| crystal | symmetry | case | method | remark | surface energy [J/m2] |
|---|---|---|---|---|---|
| (10-12) LiYTe2 surface | P-3m1, trigonal | - | r²SCAN+rVV10 | - | 0.50 |
| (110) Li2PbZnO4 surface | I-4, tetragonal | - | r²SCAN+rVV10 | - | 1.40 |
| (0001) α-magnesium chloride surface | R-3m, rhombohedral | - | r²SCAN+rVV10 | - | 0.06 |
| PtCu3 | Pm-3m | (221) surface | r²SCAN+rVV10 | - | 2.16 |
| (212) RhPtGe surface | Pnma, orthorhombic | - | DFT-r2SCAN | - | 1.71 |
| (001) CsPd4Sb4 surface | P2/m, monoclinic | - | r²SCAN+rVV10 | - | 0.20 |
| (111) C15b CaMgNi4 surface | - | - | DFT-r2SCAN | - | 1.51 |
| (01-12) LiMgF3 surface | R3c, rhombohedral | - | DFT-r2SCAN | - | 0.89 |
| (001) Hf4CS surface | Pnma, orthorhombic | - | DFT-r2SCAN | - | 1.80 |
| (11-20) Ni2Ga3 surface | P-3m1, trigonal | nonmagnetic calculation | DFT-r2SCAN | - | 1.41 |
| HfAs2 | Pnma | (001) surface | DFT-r2SCAN | - | 1.11 |
| (101) Sc2Au surface | Pnma, orthorhombic | - | DFT-r2SCAN | - | 1.52 |
| (201) Yb2Pd2Cd surface | P4/mbm, tetragonal | - | DFT-r2SCAN | - | 0.93 |
| (201) LaPt2Ge2 surface | P4/nmm, tetragonal | - | DFT-r2SCAN | - | 1.17 |
| (0001) δ1-molybdenum mononitride surface | - | - | r²SCAN+rVV10 | - | 1.98 |
| (310) cubic antiperovskite Ca3AuN surface | - | - | DFT-PBE | - | 0.71 |
| InOF | Fddd | (001) surface | DFT-r2SCAN | - | 1.14 |
| (001) CaThSi2 surface | Pmmn, orthorhombic | - | r²SCAN+rVV10 | - | 0.69 |
| (10-11) ordered Cs0.5Li1.5Pt3 surface | P6/m, hexagonal | - | DFT-r2SCAN | - | 0.91 |
| (01-12) YAlF6 surface | R-3, rhombohedral | - | r²SCAN+rVV10 | - | 0.97 |
| La3Mg3Ni2Au | Pnma | (001) surface, no spin | DFT-r2SCAN | - | 0.97 |
| (100) gamma titanium aluminide surface | - | - | DFT-PBE | - | 1.92 |
| MgMoN2 | P63/mmc | (10-13) surface | DFT-r2SCAN | may be polar | 2.88 |
| (211) ZnAl8As9 surface | I-4m2, tetragonal | - | DFT-r2SCAN | - | 0.88 |